HSE06+D3 gives HgCd4S5 [R3m] a magnetic moment per atom of 0.00 μB per atom.